First-principles data

ZrGeO₄ (zirconium germanate) in I4̄m2 (at 8 GPa) was studied in DFT-PBEsol, where its static permittivity equals 12.0.

SiSSe in P3m1 (+1.5% shear strain between [1-100] and [0001]) was studied in PBE+D3(BJ), where its static permittivity equals 13.6.

Within DFT-PBEsol, Ga₂AlPAs₂ in P3m1 (+1.5% biaxial strain in the (11-20) plane) (remark: doubtful) is found to have a static permittivity of 13.9.

Within DFT-PBE, paratellurite (tellurium dioxide) (+1.6% biaxial strain in the (001) plane, other dimensions held) is found to have a static permittivity of 24.3. When unstrained TeO2 (P41212) is measured, the static permittivity is 23.4 (single crystal, 298 K).

Within DFT-PBEsol, CaZn2P2 in P-3m1 (+0.75% biaxial strain in the (11-20) plane) (remark: doubtful) is found to have a static permittivity of 19.6.

Within DFT-PBE, InAl₂N₃ in P3m1 (on the lattice of GaAl2N3) is found to have a static permittivity of 9.0.

Within DFT-PBEsol, BaAlGeH in P3m1 (remark: doubtful) is found to have a static permittivity of 20.4.

Within r2SCAN+D3(BJ)-ATM, ordered Mg₀.₅Zn₀.₅O in R3m (+1.2% biaxial strain in the (0001) plane) is found to have a static permittivity of 7.2.